{"compound": "clean Cu(111)", "system": "O atom (in C3H9GeO3; bonded to C and Ge, and to Cu of the surface; one of 2 alike) of reacted Ge(OMe)4 (split into C3H9GeO3 (on Cu) and CH3O (on Cu)), adsorbed at a surface density of 1.14 × 10¹⁴ per cm²", "method": "RPBE ΔSCF on r2SCAN+rVV10 geometries", "remark": "its lab check passed, but had no case like this; other products may be lower", "O 1s BE (vs. E_F, one-point calibration to experiment) [eV]": 531.37}